clean 2×1-reconstructed Si(001) surface, band of the wag of SiH2 bonded to C and Ge (mixed with the rock of CH3 bonded to Si; one mode per cell) at the reacting site after the step SiH3CH3(g) → SiH2CH3* + H* (at neighbouring atoms of two dimers in one row (bare Ge and bare Ge)), 2.4 nm² cell by r2SCAN+rVV10 (remark: the product may have lower forms) => relative contribution of the named vibration to the band 46 %
α-cristobalite SiO2(101) with 4.9 single silanols per nm², band of the bend of OH bonded to Si (mixed with the rock of CH3 bonded to N; the highest in wavenumber of 3 such; one mode per cell) at the reacting site after the step O-H* + HfCp(NMe2)3 → O-Hf(C5H5)(NMe2)2* + HNMe2, 1.6 nm² cell by r2SCAN+rVV10 (remark: the product may have lower forms) => relative contribution of the named vibration to the band 47 %
pristine Ru(0001), band of the wag of NH2 bonded to N and Ru (one mode per cell) at the reacting site after the step N2H4 → NHNH2* + H* (N2H4 dissociates at a bond to H), 1.0 nm² cell by r2SCAN+rVV10 (remark: the product may have lower forms) => relative contribution of the named vibration to the band 74 %
H–Ge(100)(2×1) with one Ge–H bond per dimer atom, band of the rock of CH3 bonded to C (mixed with the rock of CH3 bonded to N; the highest in wavenumber of 4 such; 3 modes per cell) at the reacting site after the step Ge-H* + Hf(NEtMe)4 → Ge-Hf(NEtMe)3* + HNEtMe, 1.3 nm² cell by r2SCAN+rVV10 (remark: the product may have lower forms) => relative contribution of the named vibration to the band 41 %
OH-terminated amorphous HfO₂ (6.7 OH nm⁻²), band of the torsion of OH bonded to Hf (mixed with the bend of OH bonded to two Hf; the higher in wavenumber of 2 such; one mode per cell), 1.2 nm² cell by r2SCAN+rVV10 (remark: one small patch, and a learned potential made the glass) => relative contribution of the named vibration to the band 64 %
AlN(10-10), with one NH2 on each top Al and one H on each top N, band of the rock of NH2 bonded to Al (mixed with the rock of CH3 bonded to Si; one mode per cell) at the reacting site after the step N-H* + SiMe3(NMe2) → N-SiMe3* + HNMe2, 0.9 nm² cell by r2SCAN+rVV10 (remark: the product may have lower forms) => relative contribution of the named vibration to the band 38 %
β-Si₃N₄(0001) with surface densities of 6.0 nm⁻² for NH₂ and 6.0 nm⁻² for NH, band of the rock of CH3 bonded to N (mixed with the rock of CH3 bonded to C; the higher in wavenumber of 2 such; 3 modes per cell) at the reacting site after the step N-H* + Hf(NEtMe)4 → N-Hf(NEtMe)3* + HNEtMe, 1.5 nm² cell by r2SCAN+rVV10 (remark: the product may have lower forms) => relative contribution of the named vibration to the band 38 %
hydroxylated α-Al₂O₃(0001) with a bridging OH density of 15.3 nm⁻², band of the Hf-O stretch of O bonded to C and Hf (mixed with the motion of the slab's own bonds; one mode per cell) at the reacting site after the step O-H* + Hf(OMe)4 → O-Hf(OMe)3* + MeOH, 1.4 nm² cell by r2SCAN+rVV10 (remark: the product may have lower forms; less sure, as it couples to atoms that were held) => relative contribution of the named vibration to the band 41 %